Calculations on a nearest-neighbor Li_i–In_Hf pair in monoclinic hafnia (charge -1, spin 1/2, about C1 symmetry, nucleus: Li with 4 O at 1.88 to 1.96 Å, 1 In at 2.42 Å and 1 Hf at 2.53 Å, part of the defect, 2.53 Å from the atom with the most spin) with HSE06 hybrid DFT (remark: this charge is never the stable one) yield an isotropic ⁷Li hyperfine coupling a of -0.89 MHz, an axial ⁷Li hyperfine coupling b (A∥ = a + 2b) of 0.79 MHz, a quadrupole coupling eQVzz/h of ⁷Li of -0.50 MHz, a field-gradient asymmetry η of 0.31, a net spin on the atom (in its Voronoi cell) of 0.013 electrons and a net p spin on the atom (in its PAW sphere) of 0.001 electrons.